First-principles data

With transition-state theory on HSE06-D3(BJ)//r2SCAN+rVV10 with a CCSD(T) cluster correction, we obtain for the reaction O-TiBr3* + H2O → O-TiBr2(OH)* + HBr (co-reactant's ligand exchange; following O-H* + TiBr4 → O-TiBr3* + HBr; the grafted Ti is bonded to one O of the surface) on (101)-oriented alpha-cristobalite SiO2 with a silanol number of 4.9 OH/nm2 (all single silanols) (in-plane supercell area of 1.63 nm²) (remark: r2SCAN+rVV10 missed its lab check on barriers) a lg(r/s⁻¹) per vacant site for reaction from the gas phase at 200 °C and 1 Torr of -0.2, a lg(r/s⁻¹) per vacant site for reaction from the gas phase at 300 °C and 1 Torr of -0.1, a lg(r/s⁻¹) per vacant site for reaction from the gas phase at 400 °C and 1 Torr of 0.0, a base-10 logarithm of the forward reaction rate constant (s⁻¹) from the adsorbed complex at 100 °C of -1.0, a base-10 logarithm of the forward reaction rate constant (s⁻¹) from the adsorbed complex at 200 °C of 1.7 and a base-10 logarithm of the forward reaction rate constant (s⁻¹) from the adsorbed complex at 300 °C of 3.5.